ωB97M-V//ωB97X-D3(BJ) run on reaction of MoCl₂F₃ with HF to form MoClF₄ and HCl in the gas phase (remark: this method missed its lab check on activation energies) finished: activation enthalpy at 298 K (from separated reactants, doublet path) = -7.5 kJ/mol
RPBE at r2SCAN's lattice run on monoclinic ZrO₂, Oᵢ–Ti_{Zr} complex, q = +1, point group C1 finished: bond length O-O (at the defect) = 1.395 Å
transition-state theory on ωB97M-V//r2SCAN+rVV10 run on (0001) surface of β-Si₃N₄ covered by 6.0 NH₂ and 6.0 NH per nm², reaction Fe(CO)5 → Fe(CO)4* + CO (neutral ligand's displacement), A = 1.50 nm² per surface cell (remark: not checked against measurements) finished: log10 of the rate constant of crossing the barrier in s⁻¹ (from the adsorbed state, 300 °C) = -1.0, log10 of the rate constant of crossing the barrier in s⁻¹ (from the adsorbed state, 400 °C) = 1.1
r2SCAN with a full core hole run on glassy In₂O₃, O atom (neighbours In at 2.12 Å (which has 6 O), In at 2.14 Å (6 O), In at 2.16 Å (5 O)), quenched sample no. 6, free of defects, convolved with a 1 eV broadening function, energies calibrated on the observed peak of ZnO (remark: such values missed their lab check; a learned potential made the glass) finished: onset of the O K-edge absorption (where the cross-section reaches 0.25 Mb) = 531.25 eV, centroid of the O K-edge absorption (over 528 to 548 eV) = 537.87 eV, peak energy of the O K-edge absorption (1st of 2 peaks) = 533.1 eV, peak energy of the O K-edge absorption (2nd of 2 peaks) = 538.3 eV